With DFT (PBEsol), we obtain for a two-dimensional structure of lithium tetrabromoaluminate (lattice parameters set to LiAlCl4 values) a computed bandgap energy of 2.69 eV. With DFT (PBE), we obtain for In1 Li1 O6 Pb2 (space group Pmm2) (lattice parameters set to LiInSn2O6 values) (remark: doubtful: the gap is so narrow that the bands may be crossed or inverted) a computed bandgap energy of 0.13 eV. With DFT (PBEsol), we obtain for Ag2 Bi1 (space group R-3m) a computed bandgap energy of 0.00 eV. Calculations on a two-dimensional structure of Bi1 Sb1 Te3 (+0.5% in-plane biaxial strain) with PBE0@PBE yield a computed bandgap energy of 1.71 eV.